Computed values

Task: estimate the HSE06 ΔSCF on r2SCAN+rVV10 geometries result for a C atom (bonded to 3 H and N; 5.7 Å above the adsorbate-free surface's top heavy atom; one of 5 alike) of intact adsorbed HfCp(NMe2)3 on fluorinated (-111) surface of monoclinic HfO$_{2}$ with 18.3 F atoms per nm² (surface coverage 0.76 nm⁻²) (remark: not checked against measurements; the surface is metastable, as it has a lower form; a bond of the surface opens).
Answer: carbon 1s binding energy relative to that of C bonded to 3 H and one N in cyclopentadienyl tris(dimethylamino)hafnium vapour 1.61 eV

Q: What does PBEsol ΔSCF on r2SCAN+rVV10 geometries give for a C atom (in C11H10Co2O5; bonded to O and Co, and to 3 W of the surface; one of 3 alike) of the adsorbed product of the step CCTBA → CO* + C11H10Co2O5* (CCTBA dissociates at its Co-C bond) on W(110) (clean surface) (surface coverage 0.88 nm⁻²) (remark: not checked against measurements; the product may have lower forms)?
A: The core-level C 1s binding-energy shift (relative to C bonded to O and Co in gaseous CCTBA, a mean over 6 such atoms, after adding the adsorbate-free surface's work function) is -3.31 eV.

Q: What does r2SCAN ΔSCF on r2SCAN+rVV10 geometries give for a C atom (in C6H10; bonded to 2 C, and to Si of the surface) of reacted 3-hexyne (turned into C7H13 (with CH3 from the slab, on Si)) on amorphous SiO2 with 2.1 OSiMe3 and 2.1 OH per nm² (coverage 0.69 per nm²) (remark: not checked against measurements; one small patch, and a learned potential made the glass; the surface is metastable, as it has a lower form; other products may be lower)?
A: The core-level C 1s binding-energy shift (relative to C bonded to 2 C in gaseous hexyne) is -1.52 eV, the initial-state part of the C 1s shift (relative to C bonded to 2 C in gaseous hexyne) is -0.23 eV and the final-state (screening) part of the C 1s shift (relative to C bonded to 2 C in gaseous hexyne) is -1.29 eV.

Q: What does r2SCAN ΔSCF on HSE06 geometries give for a C atom (bonded to 1 H at 1.09 Å, 1 C at 1.70 Å and 2 Si at 1.85 Å; 4.1 Å from the defect's centre; 0.1 Å into the amorphous SiO2 from the interface at the Si face (0001) of 4H-SiC) at an O vacancy with added 2 H (charge +2; 1.3 Å into the amorphous SiO2 from the interface at the Si face (0001) of 4H-SiC) in a stack of nitrided 4H-SiC/SiO$_{2}$ stack with (0001) and (000-1) interfaces (remark: atoms' shifts narrowly missed their lab check; one small model of the interface)?
A: The C 1s core-level shift (CLS) referenced to the same atom in the defect-free cell is 2.24 eV.

Task: estimate the r2SCAN ΔSCF on r2SCAN+rVV10 geometries result for a C atom (bonded to 2 H, O and C) of intact adsorbed EtOH on clean (1-102) face of Al$_{2}$O$_{3}$ in the alpha phase (surface coverage 0.82 nm⁻²) (remark: not checked against measurements).
Answer: shift in C 1s binding energy relative to C bonded to 2 H, O and C in gas-phase ethanol 0.04 eV, initial-state part of the C 1s shift (relative to C bonded to 2 H, O and C in gaseous EtOH) 1.15 eV and final-state (screening) part of the C 1s shift (relative to C bonded to 2 H, O and C in gaseous EtOH) -1.11 eV

Task: estimate the r2SCAN ΔSCF result for a Ga–As defect pair ($\mathrm{Ga_{Si}}$–$\mathrm{As_{Si}}$) in 4H-CSi in No. 186 (4H polytype, charge 0, on the Si site with 4 C at 1.88 to 1.89 Å and the Si site with 4 C at 1.89 to 1.90 Å, atom: C with 2 Si at 1.86 Å, 1 As at 1.89 Å and 1 Ga at 2.01 Å, 1.9 Å from the defect) (remark: such values missed their lab check).
Answer: C 1s XPS chemical shift vs. the equivalent site in the defect-free crystal 0.20 eV, C 1s core-level binding energy shift relative to the average over C sites in the perfect crystal 0.22 eV, initial-state contribution to the C 1s core-level shift relative to the same site in the perfect crystal 0.36 eV and ΔE$_{B}$(C 1s) due to final-state effects (vs. the same site in the pristine host) -0.16 eV

Q: What does HSE06 ΔSCF on r2SCAN+rVV10 geometries give for a C atom (bonded to 2 H, N and C; C-N 1.45 Å, C-C 1.53 Å; one of 3 alike) of intact adsorbed Hf(NEtMe)4 on bare AlN(10-10) (coverage 0.59 per nm²) (remark: not checked against measurements; partly dissociated, with a bond stretched by over 18%; at best metastable, as a reacted form is lower)?
A: The E$_{B}$(C 1s) − E$_{B}$(C 1s of C bonded to 2 H, N and C in gas-phase Hf(NEtMe)4) is 0.15 eV.

Task: estimate the PBEsol ΔSCF on r2SCAN geometries result for a Sn–B defect pair ($\mathrm{Sn_{C}}$–$\mathrm{B_{C}}$) in cubic diamond (C) (charge +1, atom: C with 1 B at 1.53 Å, 3 C at 1.54 to 1.59 Å and 1 Sn at 2.48 Å, 1.5 Å from the defect) (remark: such values missed their lab check; one k-point can split like atoms by about 0.3 eV).
Answer: C 1s binding energy shift with respect to the pristine bulk 0.59 eV

Task: estimate the PBEsol ΔSCF on r2SCAN+rVV10 geometries result for a C atom (in C4F5; bonded to 2 C and F; C-C 1.37 to 1.40 Å, C-F 1.42 Å) of reacted hexafluorobutadiene (split into C4F5 (on Mg and O) and F (on Mg)) on clean MgO(100) (surface coverage 0.71 nm⁻²) (remark: not checked against measurements; other products may be lower).
Answer: C 1s ΔBE relative to C bonded to 2 C and F in the isolated gas-phase C$_{4}$F$_{6}$ molecule -3.19 eV